clean copper (111) surface, reaction [C4H9S]* + Hf(NMe2)4 → NMe2* + [C4H9S]Hf(NMe2)3* (Hf(NMe2)4 = tetrakis(dimethylamido)hafnium) at a full inhibitor layer of diethyl sulfide (bound by Et2S → C4H9S* + ½ H2; 2.7 per nm²), 1.48 nm² supercell
functional: r2SCAN+rVV10
Bader charge of the reacting Cu atom at the transition state: 0.19 e
Bader charge of the reacting S atom at the transition state: -0.24 e
Bader charge of the reacting Hf atom at the transition state: 2.35 e
Bader charge of the reacting N atom at the transition state: -1.12 e